SiO2(101) (α-cristobalite, 4.9 single silanols/nm²), band of the O-H stretch of hydrogen-bonded OH bonded to Hf and Si (one mode per cell) at the reacting site before the step O-HfI3* + H2S → O-HfI2(SH)* + HI (earlier: HfI4 binds at O-H and loses I as HI), 1.6 nm² per periodic cell / GGA-PBEsol / mean length of the stretching bonds: 1.002 Å